Q: What does r2SCAN meta-GGA give for the (110) orthorhombic La5NiGa2 surface [Pbam] (LaGa termination above La and, on the other side, La termination above La and 2 Ni)?
A: The mean E_surf is 0.87 J/m² and the tensile surface stress averaged over both faces and all in-plane directions is 0.2 N/m.

Task: estimate the r2SCAN with HSE06 band edges result for Tl vacancy in TlHCO2 [Pnna] (in equilibrium with the phases into which the crystal would decompose).
Answer: formation energy for E_F in the middle of the band gap 0.69 eV

Task: estimate the r2SCAN with HSE06 band edges result for H_i in cubic Ca2NF [Fd-3m] (in the growth environment that most promotes this defect).
Answer: formation energy at the VBM for charge state +1 -1.06 eV and formation energy at the VBM for charge state -1 1.64 eV

Task: estimate the r2SCAN meta-GGA result for the (101) tetragonal Pd8Al21 surface [I41/a] (Al termination above PdAl3).
Answer: γ_surf 1.36 J/m²